First-principles data

UAu2Al2 [No. 164]; DFT (r2SCAN); ΔHf: -0.36 eV atom⁻¹